DFT results

Ga2Te5 [I4/m], -1.2% uniaxial strain along [001]; PBEsol; lowest zone-center optical phonon frequency (negative if imaginary): 61.43 cm-1
SrAuSb [P-6m2], +0.8% uniaxial strain along [11-20]; PBEsol; lowest zone-center optical phonon frequency (negative if imaginary): 28.48 cm-1